## Mn₂CrVTe₆ (space group R3)
r2SCAN+rVV10 results
minimum chromium–tellurium bond distance d_min: 2.73 Å
minimum manganese–tellurium bond distance d_min: 2.74 Å
minimum vanadium–tellurium bond distance d_min: 2.75 Å

## C16H28Cu4I4N4O2S2 (space group P-1)
r2SCAN+rVV10 results
minimum hydrogen–carbon bond distance d_min: 1.09 Å
minimum nitrogen–carbon bond distance d_min: 1.15 Å
minimum carbon–oxygen bond distance d_min: 1.23 Å
minimum carbon–sulfur bond distance d_min: 1.80 Å
minimum nitrogen–copper bond distance d_min: 1.94 Å
minimum copper–sulfur bond distance d_min: 2.28 Å

## Sm(IO₃)₃·2H₂O (space group P-1)
r2SCAN+rVV10 results
minimum hydrogen–oxygen bond distance d_min: 0.97 Å
minimum iodine–oxygen bond distance d_min: 1.80 Å
minimum samarium–oxygen bond distance d_min: 2.38 Å

## KAmNb₄O₁₂ (space group Amm2)
r2SCAN results
minimum niobium–oxygen bond distance d_min: 1.89 Å
minimum americium–oxygen bond distance d_min: 2.44 Å
minimum potassium–oxygen bond distance d_min: 2.64 Å

## C7H15B10N (space group P-1)
r2SCAN+rVV10 results
minimum carbon–hydrogen bond distance d_min: 1.08 Å
minimum hydrogen–boron bond distance d_min: 1.18 Å
minimum carbon–nitrogen bond distance d_min: 1.33 Å
first-neighbor distance r(C–C): 1.38 Å

## LaNiZn₂Ga (space group P4/mmm)
r2SCAN results
minimum nickel–gallium bond distance d_min: 2.27 Å
minimum nickel–zinc bond distance d_min: 2.30 Å
minimum lanthanum–zinc bond distance d_min: 3.23 Å

## CsNa₂Pb₂Br₇ (space group I4/mmm)
r2SCAN+rVV10 results
minimum lead–bromine bond distance d_min: 2.92 Å
minimum sodium–bromine bond distance d_min: 2.97 Å
minimum cesium–bromine bond distance d_min: 4.09 Å

## KNpSn2Cl8 (space group P-1)
r2SCAN+U results
minimum tin–chlorine bond distance d_min: 2.52 Å
minimum neptunium–chlorine bond distance d_min: 2.75 Å
minimum potassium–chlorine bond distance d_min: 3.10 Å

## C14H8S4 (space group P-1)
r2SCAN+rVV10 results
minimum carbon–hydrogen bond distance d_min: 1.08 Å
first-neighbor distance r(C–C): 1.35 Å
minimum carbon–sulfur bond distance d_min: 1.75 Å

## Pt₂AuIn₄ (space group R-3m)
r2SCAN results
minimum platinum–indium bond distance d_min: 2.71 Å
minimum platinum–gold bond distance d_min: 2.78 Å

## Sr₂Mn(CO₃)F₅ (space group P2₁/c)
r2SCAN+U results
minimum carbon–oxygen bond distance d_min: 1.27 Å
minimum manganese–fluorine bond distance d_min: 1.88 Å
minimum strontium–fluorine bond distance d_min: 2.41 Å

## FeGa₃ (space group P4₂/mnm)
r2SCAN results
minimum iron–gallium bond distance d_min: 2.33 Å

## CsRb2InAs2 (space group Ibam)
r2SCAN+rVV10 results
minimum indium–arsenic bond distance d_min: 2.73 Å
minimum rubidium–arsenic bond distance d_min: 3.43 Å
first-neighbor distance r(Cs–Cs): 3.58 Å

## Sc3Ni8Au (space group R3m)
r2SCAN results
first-neighbor distance r(Ni–Ni): 2.38 Å
minimum scandium–nickel bond distance d_min: 2.72 Å
minimum nickel–gold bond distance d_min: 2.80 Å

## Hf₄CoCu₃ (space group Pmm2)
r2SCAN results
first-neighbor distance r(Cu–Cu): 2.57 Å
minimum hafnium–cobalt bond distance d_min: 2.61 Å
minimum cobalt–copper bond distance d_min: 2.63 Å
minimum hafnium–copper bond distance d_min: 2.69 Å

## LiHfIrSi (space group F-43m)
r2SCAN results
minimum hafnium–iridium bond distance d_min: 2.66 Å
minimum lithium–hafnium bond distance d_min: 2.66 Å
minimum lithium–silicon bond distance d_min: 2.66 Å

## Sr₂RhIrGa₄ (space group Amm2)
r2SCAN results
minimum rhodium–gallium bond distance d_min: 2.55 Å
minimum iridium–gallium bond distance d_min: 2.56 Å
minimum strontium–rhodium bond distance d_min: 3.03 Å
minimum strontium–iridium bond distance d_min: 3.05 Å

## Mg₆ZnSn (space group Amm2)
r2SCAN results
first-neighbor distance r(Mg–Mg): 3.03 Å
minimum magnesium–zinc bond distance d_min: 3.05 Å
minimum magnesium–tin bond distance d_min: 3.09 Å

## K₃LuIr₂O₉ (space group P6₃/mmc)
r2SCAN results
minimum iridium–oxygen bond distance d_min: 1.87 Å
minimum lutetium–oxygen bond distance d_min: 2.17 Å
minimum potassium–oxygen bond distance d_min: 2.87 Å

## MgTiRh₄Zn₂ (space group P4/mmm)
r2SCAN results
minimum rhodium–zinc bond distance d_min: 2.60 Å
minimum titanium–rhodium bond distance d_min: 2.60 Å
minimum magnesium–rhodium bond distance d_min: 2.64 Å

## RhAuBi₄ (space group P4/mmm)
r2SCAN+rVV10 results
minimum rhodium–bismuth bond distance d_min: 2.90 Å
minimum gold–bismuth bond distance d_min: 3.01 Å

## ZrNiAl (space group P-62c)
r2SCAN results
minimum nickel–aluminum bond distance d_min: 2.43 Å
minimum zirconium–nickel bond distance d_min: 2.70 Å

## CmAt3 (space group R-3)
r2SCAN+rVV10 results
dNN(Cm–At): 3.17 Å

## KIBrF (space group R3m)
r2SCAN+rVV10 results
minimum iodine–fluorine bond distance d_min: 2.22 Å
minimum iodine–bromine bond distance d_min: 2.61 Å
minimum potassium–fluorine bond distance d_min: 2.63 Å